DFT results

formula  space group  system  functional  remark  result
CoFBr  P21/m  on the lattice of CoFCl  rVV10  without LO-TO splitting  highest Γ-point phonon frequency 345 1/cm
CsK2BiF6  No. 146  -  CAM-B3LYP  -  calculated band gap Eg 9.20 eV
Li2AcBS4  No. 121  -  GGA-PBEsol  -  formation energy per atom -1.39 eV atom⁻¹
CsInSe2  No. 119  on the lattice of CsInTe2  r²SCAN  -  lowest Γ-point phonon frequency excluding acoustic modes (imaginary reported as negative) 25.43 1/cm